Simulation summary

PBEsol predicts that AlGa5N6(10-10) (space group P31m) (9.5 Å film) has a mean distance to the nearest neighbour of 1.884 Å, a distance between the film's outermost nuclei of 7.993 Å and a shortest distance between two atoms of 1.831 Å.

PBEsol predicts that the (100) surface of IrCoNiSi6 (space group I4mm) (7.7 Å film) has a mean distance to the nearest neighbour of 2.307 Å, a distance between the film's outermost nuclei of 6.037 Å and a shortest distance between two atoms of 2.248 Å.

LDA predicts that ZrCs2F6(10-10) (space group P-3m1) (5.4 Å film) has a mean distance to the nearest neighbour of 2.194 Å, a distance between the film's outermost nuclei of 3.342 Å and a shortest distance between two atoms of 1.971 Å.

PBEsol predicts that In2BaSiGe(100) (space group I4mm) (6.9 Å film) has a mean distance to the nearest neighbour of 2.869 Å, a distance between the film's outermost nuclei of 5.113 Å and a shortest distance between two atoms of 2.437 Å.

PBEsol gives TiHfSi2(010) (space group Pmn2_1) (19.9 Å film) a mean distance to the nearest neighbour of 2.497 Å, a distance between the film's outermost nuclei of 18.33 Å and a shortest distance between two atoms of 2.389 Å.

PBEsol gives half-Heusler PtTiGe(110) (8.4 Å film) a mean distance to the nearest neighbour of 2.500 Å, a distance between the film's outermost nuclei of 6.307 Å and a shortest distance between two atoms of 2.472 Å.

LDA gives AlIn2Sb3(11-20) (space group P3m1) (9.0 Å film) a mean distance to the nearest neighbour of 2.703 Å, a distance between the film's outermost nuclei of 7.514 Å and a shortest distance between two atoms of 2.624 Å.

PBEsol predicts that Ru(001) (space group Fm-3m) (9.4 Å film) has a mean distance to the nearest neighbour of 2.609 Å, a distance between the film's outermost nuclei of 7.379 Å and a shortest distance between two atoms of 2.595 Å.

PBEsol predicts that a two-dimensional crystal of Ge4H (with F for the outermost H) has a mean distance to the nearest neighbour of 2.175 Å, a height between the outermost atoms of 14.04 Å and a distance from a replaced site to the nearest atom of the rest of the film of 1.760 Å.

PBE predicts that GeSiCSn(11-20) (space group P3m1) (3.7 Å film) has a mean distance to the nearest neighbour of 2.008 Å, a distance between the film's outermost nuclei of 2.950 Å and a shortest distance between two atoms of 1.780 Å.

PBEsol predicts that PdPtFe2(110) (space group Pmmm) (8.7 Å film) has a mean distance to the nearest neighbour of 2.596 Å, a distance between the film's outermost nuclei of 6.506 Å and a shortest distance between two atoms of 2.587 Å.

PBEsol gives a thin film exposing the (101) face of Co2CaAs2 (about 11 Å thick (on the ordered crystal's own axes), with P for the outermost As) a mean distance to the nearest neighbour of 2.350 Å, a height between the outermost atoms of 9.877 Å and a distance from a replaced site to the nearest atom of the rest of the film of 2.111 Å.

PBEsol gives TiSiGe(001) (space group P2/c) (12.0 Å film) a mean distance to the nearest neighbour of 2.528 Å, a distance between the film's outermost nuclei of 11.15 Å and a shortest distance between two atoms of 2.452 Å.

PBEsol gives CrNbGe(10-10) (space group P-62m) (11.6 Å film) (remark: doubtful) a mean distance to the nearest neighbour of 2.495 Å, a distance between the film's outermost nuclei of 10.04 Å and a shortest distance between two atoms of 2.365 Å.

PBEsol gives body-centered cubic K(110) (3.7 Å film) (remark: doubtful) a mean distance to the nearest neighbour of 4.465 Å and a shortest distance between two atoms of 4.465 Å.

PBEsol gives SnS2(110) (space group I-42d) (8.1 Å film) a mean distance to the nearest neighbour of 2.340 Å, a distance between the film's outermost nuclei of 7.903 Å and a shortest distance between two atoms of 2.210 Å.

r2SCAN gives the (001) facet of clinocervantite (SbO2) (11.7 Å film) a mean distance to the nearest neighbour of 1.999 Å, a distance between the film's outermost nuclei of 10.89 Å and a shortest distance between two atoms of 1.946 Å.

PBE+D3(BJ) predicts that a two-dimensional crystal of ZrHf2Se6 (space group C2/m) (1 layer) has a mean distance to the nearest neighbour of 2.675 Å, a height between the outermost atoms of 3.181 Å, a lattice constant a of 3.745 Å and a lattice constant b of 19.42 Å.

PBE predicts that WTi(010) (space group Cmmm) (11.4 Å film) has a mean distance to the nearest neighbour of 2.703 Å, a distance between the film's outermost nuclei of 9.241 Å and a shortest distance between two atoms of 2.636 Å.

LDA gives Ir2YSi2(100) (space group I4/mmm) (8.0 Å film) a mean distance to the nearest neighbour of 2.471 Å, a distance between the film's outermost nuclei of 6.337 Å and a shortest distance between two atoms of 2.320 Å.

PBE predicts that MoW6(11-20) (space group R-3) (6.0 Å film) has a mean distance to the nearest neighbour of 2.612 Å, a distance between the film's outermost nuclei of 4.799 Å and a shortest distance between two atoms of 2.577 Å.

PBEsol predicts that the (010) surface of Ga2AlAsSb2 (space group Imm2) (8.5 Å film) has a mean distance to the nearest neighbour of 2.550 Å, a distance between the film's outermost nuclei of 7.002 Å and a shortest distance between two atoms of 2.444 Å.

PBE+D3(BJ) predicts that a two-dimensional crystal of Re3Se4Cl (space group P-1) (1 layer) has a mean distance to the nearest neighbour of 2.482 Å, a height between the outermost atoms of 7.970 Å, a lattice constant a of 6.571 Å and a lattice constant b of 6.599 Å.

PBE predicts that Al2CS(11-20) (space group P3m1) (3.5 Å film) has a mean distance to the nearest neighbour of 1.965 Å, a distance between the film's outermost nuclei of 1.949 Å and a shortest distance between two atoms of 1.861 Å.

PBE gives CrB-type SrSi(100) (4.8 Å film) a mean distance to the nearest neighbour of 2.764 Å, a distance between the film's outermost nuclei of 3.198 Å and a shortest distance between two atoms of 2.411 Å.

PBEsol gives SnNiAg2(100) (space group P4/nmm) (8.3 Å film) a mean distance to the nearest neighbour of 2.636 Å, a distance between the film's outermost nuclei of 6.543 Å and a shortest distance between two atoms of 2.507 Å.

PBEsol predicts that the (10-10) surface of PdSe (space group P63/mmc) (9.9 Å film) has a mean distance to the nearest neighbour of 2.577 Å, a distance between the film's outermost nuclei of 8.659 Å and a shortest distance between two atoms of 2.568 Å.

PBEsol predicts that RuAsN(100) (space group Pmn2_1) (4.2 Å film) has a mean distance to the nearest neighbour of 1.906 Å, a distance between the film's outermost nuclei of 3.469 Å and a shortest distance between two atoms of 1.888 Å.

PBEsol predicts that the (001) surface of ZrOSe (space group P213) (8.7 Å film) has a mean distance to the nearest neighbour of 2.202 Å, a distance between the film's outermost nuclei of 7.064 Å and a shortest distance between two atoms of 1.902 Å.

PBE gives hcp La(0001) (12.1 Å film) a mean distance to the nearest neighbour of 3.606 Å, a distance between the film's outermost nuclei of 8.985 Å and a shortest distance between two atoms of 3.606 Å.

r2SCAN gives TaAlO4(001) (space group P2/c) (7.3 Å film) a mean distance to the nearest neighbour of 1.860 Å, a distance between the film's outermost nuclei of 6.526 Å and a shortest distance between two atoms of 1.828 Å.

PBE predicts that chalcopyrite AlAgSe2(110) (space group I-42d) (10.7 Å film) has a mean distance to the nearest neighbour of 2.442 Å, a distance between the film's outermost nuclei of 9.667 Å and a shortest distance between two atoms of 2.313 Å.